DFT results

Compound	System	Theory	Remark	Mean ICOHP per H–N bond, added H with 1 N neighbours [eV]	ICOBI_avg (H–N) for added H with 1 H–N bonds
β-Si3N4(10-10) terminated with 4.5 NH2 and 4.5 NH per nm², at an adsorbed HF coverage of 0.8 per nm²	1.32 nm² surface cell	r2SCAN+rVV10	from a provisional projection	-8.79	0.90